## α-cristobalite SiO<sub>2</sub>(101) surface with 4.9 single silanol groups per nm², band of the torsion of OH bonded to Hf (one mode per cell) at the reacting site before the step O-Hf(C5H5)(NMe2)(OH)* + H2O → O-Hf(C5H5)(OH)2* + HNMe2 (earlier: HfCp(NMe2)3 binds at O-H and loses NMe2 as HNMe2, then H2O replaces the grafted group's NMe2 with OH, releasing HNMe2), 1.6 nm² per periodic cell
rev-vdW-DF2 results
remark: not checked against measurements; less sure, as it couples to atoms that were held
infrared intensity (per cell, field normal to the surface): 41 km/mol